Task: estimate the r2SCAN-D4//ωB97X-D3(BJ) result for dissociative ionization of gaseous TaCl2Br into TaCl2 + Br⁺ + 2 e⁻ by electron impact (remark: not checked against measurements; a ground state's spin is unsure).
Answer: thermodynamic threshold energy at 0 K 15.97 eV

Task: estimate the CCSD(T)//ωB97X-D3(BJ) result for the gas-phase dissociative ionization e⁻ + SiH(NEt2) → Si(NEt2) + H⁺ + 2 e⁻ (remark: not checked against measurements).
Answer: thermodynamic threshold energy at 0 K 16.83 eV

Task: estimate the r2SCAN-D4//ωB97X-D3(BJ) result for the gas-phase ion-pair formation e⁻ + BiPh3 → BiPh2⁺ + Ph⁻ + e⁻ (remark: not checked against measurements).
Answer: thermodynamic threshold energy at 0 K 8.23 eV

Task: estimate the r2SCAN-D4//ωB97X-D3(BJ) result for electron-impact ion-pair formation from gas-phase ZnCl(OH) giving Zn(OH)⁺ and Cl⁻ (remark: not checked against measurements).
Answer: thermodynamic threshold energy at 0 K 9.74 eV

Q: What does B2GP-PLYP-D3(BJ)//ωB97X-D3(BJ) give for electron attachment to an isolated SnH(CF3) molecule with dissociation into neutral SnH and the CF3⁻ anion (remark: not checked against measurements)?
A: The thermodynamic threshold energy at 0 K is 0.66 eV.

Task: estimate the B2GP-PLYP-D3(BJ)//ωB97X-D3(BJ) result for dissociative electron capture by gaseous ZrF3Cl to give ZrF3 + Cl⁻ (remark: not checked against measurements).
Answer: thermodynamic threshold energy at 0 K 1.59 eV

Q: What does B2GP-PLYP-D3(BJ)//ωB97X-D3(BJ) give for electron-impact ion-pair formation from gas-phase GeH(OH)2 giving Ge(OH)2⁺ and H⁻ (remark: not checked against measurements)?
A: The thermodynamic threshold energy at 0 K is 10.19 eV.

Task: estimate the PBE0-D3(BJ)//ωB97X-D3(BJ) result for dissociative ionization of gaseous ReO3F into ReO2F + O⁺ + 2 e⁻ by electron impact (remark: not checked against measurements).
Answer: thermodynamic threshold energy at 0 K 19.75 eV

Task: estimate the ωB97M-V//ωB97X-D3(BJ) result for the gas-phase DEA reaction e⁻ + SbI → Sb⁻ + I (remark: not checked against measurements).
Answer: thermodynamic threshold energy at 0 K 0.94 eV

Task: estimate the CCSD(T)//ωB97X-D3(BJ) result for the gas-phase dissociative ionization e⁻ + ZnMe(SiH3) → Zn(SiH3)⁺ + CH3 + 2 e⁻ (remark: not checked against measurements).
Answer: thermodynamic threshold energy at 0 K 9.94 eV

Q: What does ωB97M-V//ωB97X-D3(BJ) give for the gas-phase ion-pair formation e⁻ + AlH2(NEt2) → AlH2⁻ + NEt2⁺ (rearranged) + e⁻ (remark: not checked against measurements)?
A: The thermodynamic threshold energy at 0 K is 8.04 eV.

Q: What does PBE0-D3(BJ)//ωB97X-D3(BJ) give for the reaction GeF2Br(g) + e⁻ → GeFBr⁺(g) + F(g) + 2e⁻ (remark: not checked against measurements)?
A: The thermodynamic threshold energy at 0 K is 13.36 eV.

Task: estimate the B2GP-PLYP-D3(BJ)//ωB97X-D3(BJ) result for the gas-phase ion-pair formation e⁻ + ZrCpF3 → ZrF3⁺ + Cp⁻ + e⁻ (remark: not checked against measurements).
Answer: thermodynamic threshold energy at 0 K 10.41 eV

Task: estimate the ωB97M-V//ωB97X-D3(BJ) result for the gas-phase ion-pair formation e⁻ + SnF4(NMe3) → SnF3(NMe3)⁺ + F⁻ + e⁻ (remark: not checked against measurements).
Answer: thermodynamic threshold energy at 0 K 8.67 eV

Task: estimate the ωB97M-V//ωB97X-D3(BJ) result for the gas-phase dissociative electron attachment e⁻ + MoO2Cl(NMe2) → MoOCl(NMe2) + O⁻ (remark: not checked against measurements; a ground state's spin is unsure).
Answer: thermodynamic threshold energy at 0 K 4.81 eV

Task: estimate the r2SCAN-D4//ωB97X-D3(BJ) result for dissociative electron ionisation of isolated GaCl2(PH3) (products: GaCl2, PH3⁺, 2 e⁻) (remark: not checked against measurements).
Answer: thermodynamic threshold energy at 0 K 10.19 eV